When a shorted metal-ferroelectric-metal structure of Pca2_1 ZrO₂(001) with Mo(110) as top and bottom electrodes (8 cation planes thick, bcc Mo strained to fit the film, abrupt single-domain model, polarization counted from cubic fluorite, with 1/2 O removed for each outermost cation at its top interface, polarized away from the top interface) is calculated with LDA on r²SCAN+rVV10 geometries (remark: not checked against measurements; includes any change in the interface's reconstruction), the energy relative to the stoichiometric interface (O₂ reference at 0 K, uncorrected) is 4.73 eV per O removed.